Simulation summary

With rev-vdW-DF2, we obtain for the reaction RuO(acac)* → RuO* + acac* on Ru(0001) (acac: acetylacetonate) (remark: close to its periodic image, so may depend on the cell's size; the barrier may be too low, as DFT didn't follow the whole path) a breaking Ru-O bond distance at the TS of 2.81 Å, an imaginary frequency of the transition state (magnitude, rigid slab) of 45 1/cm, a net atomic Bader charges summed over the adsorbate in the transition state of -1.19 e and a ZPE correction to the forward barrier of -0.05 eV. Calculations on one Ar atom in SiO$_2$ glass (at one cell's bottleneck, in a ring of 7 Si and 7 O atoms, centred 2.2 Å from the nearest atom of the undisturbed glass, closest contact Ar to O 2.57 Å) with transition-state theory on r2SCAN+rVV10 (remark: not checked against measurements; a learned potential made the glass; uncertain by an order of magnitude or more) yield a decimal logarithm of the permeability P (mol m⁻¹ s⁻¹ Pa⁻¹) of that simulation cell in the dilute-gas limit at 25 °C of -34.0, a decimal logarithm of the permeability P (mol m⁻¹ s⁻¹ Pa⁻¹) of that simulation cell in the dilute-gas limit at 200 °C of -26.7, a decimal logarithm of the permeability P (mol m⁻¹ s⁻¹ Pa⁻¹) of that simulation cell in the dilute-gas limit at 400 °C of -23.0 and a decimal logarithm of the permeability P (mol m⁻¹ s⁻¹ Pa⁻¹) of that simulation cell in the dilute-gas limit at 900 °C of -19.2. With r2SCAN+rVV10//rev-vdW-DF2, we obtain for the reaction Cu(P(CH3)3)(acac)* → Cu(CH3C(O)CHC(CH2)O)(P(CH3)3)* + H* on Al-terminated θ-CuAl2(001) (acac: acetylacetonate) (remark: the same calculation in rev-vdW-DF2 missed its lab check; a reactant or product has no intact minimum) a transition-state energy relative to the gas-phase reactant of -2.16 eV. Calculations on Mo-for-Cu substitution in amorphous Cu$_{50}$Ta$_{50}$ (mean over sites) with RPBE on r2SCAN geometries (remark: not checked against measurements; a learned potential made the glass; only 1 site gave a value; sites were chosen for an easy hop of the host's atom) yield a vacancy-mediated migration barrier into an adjacent Cu vacancy of 0.95 eV.